Computed values

Au₄LaAs in F4̄3m
functional: r²SCAN
sunlight absorbed by an opaque piece: 43 %
daylight through a 10 nm film: 16 %
mean interband ε2 from 800 to 2500 nm: 30

Pd₂Ni₂ZrHf₂P₄ in Pm
functional: r²SCAN
sunlight absorbed by an opaque piece: 49 %
daylight through a 10 nm film: 23 %
width of hyperbolic range: 0.00 eV
mean interband ε2 from 800 to 2500 nm: 24

Bi₂In₂Ba in P6₃/mmc
functional: r²SCAN+rVV10
sunlight absorbed by an opaque piece: 54 %
daylight through a 10 nm film: 20 %
width of hyperbolic range: 0.00 eV
mean interband ε2 from 800 to 2500 nm: 5.9

GeTe₂ in Ibam
functional: r²SCAN+rVV10
sunlight absorbed by an opaque piece: 67 %
daylight through a 10 nm film: 43 %
width of hyperbolic range: 0.00 eV
mean interband ε2 from 800 to 2500 nm: 4.1

CdSnSb2 in I-42d
functional: r²SCAN+rVV10
sunlight absorbed by an opaque piece: 58 %
daylight through a 10 nm film: 37 %
width of hyperbolic range: 0.00 eV
mean interband ε2 from 800 to 2500 nm: 7.6

MgBa₃Te₂O₉ in P3̄m1
functional: r²SCAN
sunlight absorbed by an opaque piece: 75 %
daylight through a 10 nm film: 91 %
width of hyperbolic range: 0.00 eV
mean interband ε2 from 800 to 2500 nm: 7.9

BeSrAs₂ in Fmm2
functional: r²SCAN
sunlight absorbed by an opaque piece: 60 %
daylight through a 10 nm film: 43 %
width of hyperbolic range: 0.55 eV
mean interband ε2 from 800 to 2500 nm: 17

UB₄ in P4/mbm
functional: r²SCAN
sunlight absorbed by an opaque piece: 47 %
daylight through a 10 nm film: 30 %
mean interband ε2 from 800 to 2500 nm: 41